First-principles data

HISS gives an O vacancy with added H and Cl near the interface of SiO2 on Si(001) (model 2) (0.8 Å into the Si from interface 1) (remark: one site in one model; not checked against measurements) an energy to remove the bound H and Cl as free atoms at constant charge 0 of 4.57 eV, a binding energy (positive if bound) relative to a free H atom and a free Cl atom (Fermi level at the VBM of Si) of 4.57 eV, a binding energy (positive if bound) relative to a free H atom and a free Cl atom (Fermi level at mid-gap of Si) of 4.57 eV and a binding energy (positive if bound) relative to a free H atom and a free Cl atom (Fermi level at the CBM of Si) of 4.57 eV.
hybrid DFT (HSE06) gives a near-interface V_Si in the HfO2/SiO2/Si(110) gate stack (4.4 Å into the Si from interface 4, the lower (110) face of Si against SiO2, at a site bonded to 4 Si) (remark: one site in one model; a broken-symmetry spin state) a total spin magnetisation in charge state 0 of 0.00 Bohr magnetons, a minimum Si–Si distance across the vacancy (q = 0) of 2.76 Å and a peak single-atom spin from Hirshfeld population analysis, on Si, in the 0 charge state of -0.54 Bohr magnetons.
r²SCAN+rVV10//rev-vdW-DF2 gives the reaction Al(dmap)Cl2* → Al(dmap)Cl* + Cl* on Al-terminated Ni2Al3(10-11) (dmap: 1-dimethylamino-2-propoxide) (remark: this method puts whole depositions too far uphill) a ΔE_rxn (species adsorbed separately) of -0.35 eV.
hybrid DFT (HSE06) gives carbon at a substitutional site next to an interstitial hydrogen atom in germanium (Ge) (at the measured lattice, charge 0, spin 1/2, about C3v symmetry, nucleus: Ge with 4 Ge at 2.44 to 2.45 Å, 7.74 Å from the atom with the most spin, mean of 3 alike) (remark: the isotropic part lacks core polarization) a ⁷³Ge Fermi contact hyperfine interaction of -3.80 MHz and a ⁷³Ge anisotropic hf coupling A_aniso (A∥ = A_iso + 2A_aniso) of -0.40 MHz.
LAK on r²SCAN geometries gives an O atom (bonded to 2 Ga and 1 Zn at 1.81 to 1.99 Å) (the higher in coupling of 2 such) in a-GaZnO (Ga:Zn = 2:1) (defect-free, quenched sample 6) (remark: such values missed their lab check; a learned potential made the glass; the sign means little, as η is near 1) an electric quadrupole coupling constant C_Q of the O-17 nucleus of 4.05 MHz.
r²SCAN on r²SCAN+rVV10 geometries predicts that the reaction Si-N + HCl → Si-Cl + H-N of one molecule with one Si-N bond in Si4O5N2 (amorphous) (at one 1.71 Å bond picked as typical, with the attacked Si bonded to 1 O and 3 N, and the leaving N to 3 Si at angles of 113° and 119° to the bond) (remark: barely checked against measurements; a learned potential made the glass; probably about 0.2 eV too low, to judge by coupled cluster on molecules; the highest of 2 saddles; the attacked bond doesn't fully break) has a transition-state energy relative to the gas-phase molecule and pristine glass of 1.68 eV and a barrier to reaction from the molecule's energetically most favourable state beside the bond of 1.30 eV.
DD-PBE0 on HSE06 geometries gives Al on Zr's site next to Si on Hf's site in HfZrO4 [Pc] (polar orthorhombic phase, Hf and Zr in alternate (001) planes, charge 0, spin 1/2, about C1 symmetry, nucleus: Zr with 7 O at 2.03 to 2.33 Å, 3.58 Å from the atom with the most spin) (remark: a lower, rearranged state exists) a ⁹¹Zr nuclear quadrupole coupling constant (NQCC) of -33.6 MHz and a net unpaired spin inside the atomic Voronoi polyhedron of -0.001 electrons.
DFT (r2SCAN) gives B on Be's site in wurtzite BeO [P63mc] (charge -3) a Bader effective charge of an individual Be atom at a distance of 3.0 Å from the defect center of 1.72 e, a Bader effective charge of an individual Be atom at a distance of 3.2 Å from the defect center of 1.72 e, a Bader effective charge of an individual O atom at a distance of 4.4 Å from the defect center of -1.70 e and a Bader effective charge of an individual O atom at a distance of 5.0 Å from the defect center of -1.69 e.
r²SCAN+rVV10 on rescaled r²SCAN geometries gives an interstitial fluorine atom in ditantalum carbide (Ta2C) [P-3m1, No. 164] (most stable site, F next to 4 Ta, F taken from F2 gas) (remark: not checked against measurements) a solution energy without ZPE correction of -1.06 eV and an energy of dissolution (r2SCAN ZPVE included) of -0.99 eV.
harmonic transition-state theory on rev-vdW-DF2 predicts that the reaction SiH4* + F* → SiH3* + HF* on Si-terminated tetragonal WSi2(112) precovered with 16.9 F per nm² (1.24 nm² cell) (remark: this method missed its lab check on clean surfaces' barriers; the surface itself rearranges; the layer rearranges into a higher form than its reference, and a lower one may exist; the layer has a lower arrangement that the search missed; may include a further rebuilding of the surface) has a log10 k_b (s⁻¹ per site, unit coverages) at 300 °C of -0.4.
PBEsol (partly with r²SCAN force constants) + T-matrix and Boltzmann transport predicts that Ta on C's site in 4H-SiC [P63mc] (4H polytype, quasi-cubic (k) C site, charge +3, Ta relaxed off the site, like an interstitial beside a vacancy, no free-carrier scattering, 1e20 defects/cm³) (remark: the same calculation in r2SCAN missed its lab check on dopants that give free carriers; the defect's scattering is probably a little low; from a small supercell, whose images affect the defect strongly) has a phonon thermal conductivity normal to the c-axis at room temperature of 88.5 W m-1 K-1 and a κ_L ∥ c at room temperature of 84.9 W m-1 K-1.
DFT (PBEsol) predicts that the band of the bend of OH bonded to two Hf (the 2nd highest in wavenumber of 6 such; one mode per cell) at the reacting site after the step O-H* + TaCl5 → O-TaCl4* + HCl on hydroxylated monoclinic HfO2(-111), with 2.3 terminal OH and 2.3 bridging OH per nm² (1.3 nm² cell) (remark: not checked against measurements; the product may have lower forms; rough, from few k-points) has an I_IR per cell (in-plane, x + y) of 120 km/mol.